Cd4AsSe2I in I-4 by HLE17 → theoretical band gap 1.2 eV
Mo2Zn, (10-10) film, about 12 Å thick ({211} on the underlying cubic axes), with Al for the outermost Mo by DFT (r2SCAN) → theoretical band gap 0.0 eV
Cr2FeAl in F-43m, (110) surface, 6.0 Å film by optB86b-vdW (remark: doubtful: it includes the strain energy of another functional's geometry) → specific surface energy 2.6 J/m²
neodymium dioxide(010) surface in #12, film thickness 4.0 Å by DFT (PBEsol) → largest local magnetic moment (spin contribution) 2.814 μ_B
CrHfCN in #156, neutral vacant hafnium site (next to 6 N), 48 atoms per supercell, pure elements as reference by SevenNet-0 (machine-learned potential) → formation energy 4.4 eV
NbRh(001) surface in #51, film thickness 14.4 Å by PET-OMat-S (machine-learned potential) → specific surface energy 2.1 J/m²
TaMnRuGa(110) surface in #216, film thickness 8.5 Å by DFT (r2SCAN) → net spin moment 0.5 μ_B/atom
Rh₃Pt₇ in #12 by DFT (PBEsol) → elastic-constant Debye temperature T_D 318.1 K
CrRu₅Si₄ in #123, neutral vacant chromium site, 40-atom host supercell by DFT (r2SCAN) (remark: not the ground state) → mean outward NN displacement Δr around the defect -0.032 angstrom, maximum host-atom displacement Δr_max 0.145 angstrom
Ta₂NbC₃(101̄0) surface in #164, film thickness 10.9 Å by hybrid DFT (HSE06) (remark: doubtful: it includes the strain energy of another functional's geometry) → specific surface energy 3.5 J/m²
TaCo₅(100) surface in #65, film thickness 3.6 Å by hybrid DFT (HSE06) (remark: doubtful) → workfunction 4.1 eV
Na₄UO₅ in #87, neutral sodium self-interstitial, 40 atoms per supercell, pure elements as reference by DFT (r2SCAN) (remark: doubtful: it includes the strain energy of another functional's geometry) → formation energy 0.7 eV
La₈Zn(110) surface in #139, film thickness 7.5 Å by HSEsol (remark: doubtful: it includes the strain energy of another functional's geometry) → specific surface energy 0.8 J/m²
Sn₂Si₅C(010) surface in #8, film thickness 7.7 Å by DFT (PBEsol) → near-Fermi-level density of states (DOS, window half-width ≈ 0.2 eV) 0.231 states/eV per atom
Cu₂SnSSe₂ in #36 by PET-OMat-S (machine-learned potential) → Hill shear modulus 20.80 GPa, aggregate Young's modulus Y (VRH) 55.73 GPa, Poisson's ratio ν_H in the Hill approximation 0.340, longitudinal wave velocity of the polycrystalline aggregate 4.027 km s⁻¹, polycrystalline transverse sound velocity 1.984 km s⁻¹, elastic-constant Debye temperature T_D 233.8 K
SrCuGa₆ in #123, neutral vacant gallium site (next to 2 Cu and 3 Ga), 32 atoms per supercell, pure elements as reference by vdW-DF3-opt2 (remark: doubtful: it includes the strain energy of another functional's geometry) → formation energy 1.0 eV